Calculated properties

Within DFT-HSE06, MoNb (space group Fd-3m) (remark: doubtful) is found to have a DOS near EF (about ±0.2 eV) of 0.570 states/eV per atom and an average vF of 8.719 10⁵ m/s. Within DFT-r2SCAN, Rb2Ra2S2O (space group Cm) is found to have a volume per atom of 38.6 Å3/atom. Within SevenNet-0 (machine-learned potential), Ba2N2H (space group C2/c) ((001) in-plane biaxial strain of +1%) is found to have a ΔE vs. the undeformed cell of 0.580 meV atom⁻¹ and a half-trace of the in-plane stress tensor (compression negative) of 0.390 GPa. Within HLE17, Mg2AgGaSe4 (space group I-42m) (remark: doubtful) is found to have a mh* (harmonic average over directions) of 0.808 m_e. ordered NbW0.5Mo0.5C2 (space group Cm) was studied in BLYP, where its formation energy per atom equals -0.23 eV/atom. Within MACE-MPA-0+D3(BJ) (machine-learned potential), ordered Cd0.2Zn0.8S0.4Te0.6 (space group R3m) ((10-10) in-plane biaxial strain of -0.8%) is found to have a ΔE vs. the undeformed cell of 0.845 meV atom⁻¹ and a half-trace of the in-plane stress tensor (compression negative) of -0.655 GPa. Within DFT-HSE06, ordered Cd0.5Hg0.25Zn0.25Se (space group I-4) is found to have an effective mass of electrons of 0.09 m_e. Sn3Te2I2 (space group C2/m) was studied in DFT-r2SCAN, where its formation energy per atom equals -0.43 eV/atom. NaGeP (space group P3m1) was studied in DFT-PBEsol, where its mh* (harmonic average over directions) equals 0.459 m_e, its Voigt–Reuss–Hill shear modulus equals 26.39 GPa, its Hill-averaged Young's modulus equals 65.39 GPa, its C11 equals 109.6 GPa and its C12 equals 23.59 GPa. Within r2SCAN-L, LaAg2Zn2 (space group Fmmm) is found to have a DOS near EF (about ±0.4 eV) of 0.715 states/eV per atom. Within DFT-PBEsol, MgBeSbH (space group P3m1) is found to have a C33 of 96.76 GPa, a C44 of 27.58 GPa, a Poisson's ratio from the Hill-averaged bulk and shear moduli of 0.303, a longitudinal wave velocity of the polycrystalline aggregate of 4.724 km s⁻¹, a S-wave velocity of the polycrystalline material of 2.513 km s⁻¹ and a Debye temperature from elastic constants of 337.7 K. Al3AsSb2 (space group Imm2) was studied in DFT-r2SCAN (remark: without LO-TO splitting), where its highest-frequency Γ mode without LO–TO splitting equals 346 1/cm. Within G0W0+BSE, dimagnesium titanate (Mg2TiO4) (space group C2/m) is found to have an exciton binding energy (lowest direct state) of 1.241 eV, an energy of the first bright exciton of 3.994 eV and a refractive index n at 589 nm with electron-hole interaction of 1.988. When Mg2TiO4 (cubic, Fd-3m) is measured, the refractive index is 1.959 (at 589 nm). Within DFT-r2SCAN, ZrNbSiC (space group P63mc) (fixed ZrNbAlC cell) is found to have a DOS near EF (about ±0.2 eV) of 0.378 states/eV per atom. Within DFT (LDA), ordered ZnS0.5Se0.5 (space group P-4m2) (+2.4% equibiaxial strain in (001), other strain components zero) is found to have a calculated energy band gap of 1.44 eV. YAuSi (space group P-6m2) was studied in DFT-r2SCAN (remark: doubtful: it relaxed to a cell whose proportions differ from the given one's by over 8%), where its Debye temperature from elastic constants equals 296.0 K. Ba4Y3LuO10 (space group Cm) ((010) in-plane biaxial strain of -3%) was studied in DFT-r2SCAN, where its ΔE vs. the undeformed cell equals 16.39 meV atom⁻¹ and its half-trace of the in-plane stress tensor (compression negative) equals -4.886 GPa. Within DFT-PBEsol, RbReCl6 (space group R-3) ((10-10) in-plane biaxial strain of -0.5%) is found to have a volume per atom of 26.1 Å3/atom. Within DFT-HSE06, cadmium monosulfide (CdS) (space group I4/m) is found to have a calculated energy band gap of 2.31 eV. When CdS (wurtzite, P63mc) is measured, the band gap is 2.53 eV (300 K). Within DFT-r2SCAN, wolframite indium orthotantalate (space group P2/c) is found to have a shortest In–neighbor distance in the first coordination shell of 2.128 angstrom and a longest In–neighbour distance in the first coordination sphere of 2.231 angstrom. Within DFT-r2SCAN, MnZn2CoSe4 (space group P-42m) (remark: doubtful: the cells may be in different spin or electronic states, so their differences needn't come from the stated change) is found to have a calculated energy band gap of 0.45 eV. TiPdAl (space group P63/mmc) ((0001) in-plane biaxial strain of +2%) was studied in r2SCAN+SOC, where its DOS near EF (about ±0.2 eV) equals 0.650 states/eV per atom, its ΔE vs. the undeformed cell equals 9.722 meV atom⁻¹ and its half-trace of the in-plane stress tensor (compression negative) equals 5.348 GPa. Hf2RhAu (space group P4/mmm) was studied in DFT-PBEsol (remark: without LO-TO splitting), where its highest-frequency Γ mode without LO–TO splitting equals 146 1/cm. CuAl7 (space group Fm-3m) was studied in PET-OMat-S (machine-learned potential), where its formation energy per atom equals -0.01 eV/atom.